First-principles data

When the point defect Mg_Zn^0 in hexagonal ZnMg7 (P-6m2) (supercell size: 48 atoms, chemical potential limit: Zn-rich) is calculated with SevenNet-0 (machine-learned potential), the formation enthalpy is 0.02 eV.
We ran MS-PBEl on the point defect V_Sc^0 (site 3 of 3) in orthorhombic Sc5Se4S (Immm) (30 atoms per supercell, pure elements as reference) (remark: doubtful: it includes the strain energy of another functional's geometry) and found that its formation enthalpy is 0.19 eV.
We ran r2SCAN on the point defect V_Ba^0 (5-fold site) in tetragonal Ba2S (P4/nmm) (supercell size: 24 atoms, chemical potential limit: S-rich) and found that its formation enthalpy is -0.30 eV.
When the point defect Al_Mg^0 in orthorhombic Al2InMgSr (Imm2) (25 atoms per supercell, pure elements as reference) is calculated with r²SCAN+D3(BJ), the formation enthalpy is 0.11 eV.
When a neutral O vacancy (site 1 of 2) in Ac2CoCuO6 (C2/m) (40-atom cell, from the pure elements) is calculated with PBEsol, the formation enthalpy is 1.95 eV.
We ran OFR2 on a neutral Ag vacancy in SrPd4Ag (F-43m) (24-atom cell, from the pure elements) and found that its formation enthalpy is 0.75 eV.
When a neutral Ga-on-Mg antisite in MgLaCuGa (F-43m) (32-atom cell, from the pure elements) is calculated with PBEsol, the formation enthalpy is 0.11 eV.
When a neutral Mg-on-Y antisite in Mg3Y3AgCuZn (P-6) (27-atom cell, from the pure elements) is calculated with r²SCAN+D3(BJ)-ATM (remark: doubtful: it includes the strain energy of another functional's geometry), the formation enthalpy is 0.79 eV.
We ran r²SCAN+rVV10 on a neutral As vacancy (site 1 of 3) in Ga6AlAs7 (R3) (42-atom cell, from the pure elements) (remark: doubtful: it includes the strain energy of another functional's geometry) and found that its formation enthalpy is 3.99 eV.
We ran PET-OMAD-S (machine-learned potential) on the point defect N_i^0 in orthorhombic AgLa3N (Cmcm) (30 atoms per supercell, pure elements as reference) (remark: doubtful) and found that its formation enthalpy is -1.79 eV.
We ran r²SCAN+SOC on a neutral N vacancy (site 2 of 6) in W5MoN6 (P3m1) (48-atom cell, from the pure elements) (remark: doubtful: it includes the strain energy of another functional's geometry) and found that its formation enthalpy is 1.61 eV.
We ran PET-OMat-S (machine-learned potential) on the point defect V_N^0 (site 2 of 3) in orthorhombic Hf2Ti3C2N3 (Imm2) (50 atoms per supercell, pure elements as reference) and found that its formation enthalpy is 2.81 eV.
We ran HSE06 on the point defect V_Ge^0 in tetragonal Nb2Ge (I4/mcm) (supercell size: 24 atoms, chemical potential limit: Nb-rich) (remark: doubtful: it includes the strain energy of another functional's geometry) and found that its formation enthalpy is 1.80 eV.
When the point defect Cu_Al^0 (site 1 of 4) in trigonal Al9CuMoW (P312) (36 atoms per supercell, pure elements as reference) is calculated with HSE06 (remark: doubtful: it includes the strain energy of another functional's geometry), the formation enthalpy is 0.73 eV.
When the point defect V_Mg^0 (next to 5 S and 1 Se) in monoclinic Pb4Mg4S7Se (C2/m) (32 atoms per supercell, pure elements as reference) is calculated with PET-OMat-S (machine-learned potential), the formation enthalpy is 3.80 eV.
We ran r2SCAN on the point defect V_B^0 in rhombohedral YB (R-3m) (supercell size: 28 atoms, chemical potential limit: B-rich) and found that its formation enthalpy is 2.20 eV.
When the point defect Cu_i^0 in orthorhombic Si15C (Cmm2) (supercell size: 32 atoms, chemical potential limit: Si-rich) is calculated with MS0 (remark: doubtful: it includes the strain energy of another functional's geometry), the formation enthalpy is 1.83 eV.
We ran HSE06 on a neutral Ba vacancy in Ba2SnBiO6 (Fm-3m) (40-atom cell, from the pure elements) (remark: doubtful: it includes the strain energy of another functional's geometry) and found that its formation enthalpy is 6.48 eV.
When the point defect V_Pt^0 (site 2 of 4) in tetragonal Pt9TiSc2 (P4/mmm) (24 atoms per supercell, pure elements as reference) is calculated with r2SCAN, the formation enthalpy is 1.82 eV.
We ran PBEsol on the point defect Sn_Ca^0 in cubic SnInLaCa (F-43m) (32 atoms per supercell, pure elements as reference) (remark: doubtful) and found that its formation enthalpy is 0.77 eV.
We ran PBEsol on the point defect V_Mg^0 in half-Heusler SnPtMg (24 atoms per supercell, pure elements as reference) and found that its formation enthalpy is 2.38 eV.
We ran SevenNet-0 (machine-learned potential) on the point defect V_Nb^0 in hexagonal Co3IrNb2 (P6_3/mmc) (36 atoms per supercell, pure elements as reference) and found that its formation enthalpy is 2.42 eV.
When the point defect V_In^0 in orthorhombic InAg2Sr5 (Fmmm) (32 atoms per supercell, pure elements as reference) is calculated with vdW-DF3-opt2 (remark: doubtful: it includes the strain energy of another functional's geometry), the formation enthalpy is 1.64 eV.
When a neutral In-on-Ba antisite (18-fold site) in Ba3In5 (P63/mmc) (32-atom cell, Ba-rich) is calculated with r²SCAN+SOC, the formation enthalpy is 2.81 eV.